Simulation summary

| Compound | Space group | Case | Method | Result |
|---|---|---|---|---|
| Sn3GaSc2 | - | (001)-oriented slab, ~8 Å thick, indexed on the ordered crystal's axes | HISS+SOC | theoretical E_g 0.00 eV |
| FeLaSi3(100) slab | I4mm, tetragonal | d_slab = 4.1 Å | HSE06 | density of electronic states g(E) within roughly 0.2 eV on either side of the Fermi level 0.174 states/eV per atom; spin polarization near the Fermi level -9.79 %; highest spin magnetic moment among all atomic sites 2.909 μB |
| MgLaPd2Ge2 | P-3m1 | - | PBEsol | formation energy per atom -0.81 eV atom⁻¹ |
| Ba4In2O | P21/m | neutral N interstitial, 28-atom cell | PBEsol | density of electronic states g(E) within roughly 0.4 eV on either side of the Fermi level 0.720 states/eV per atom |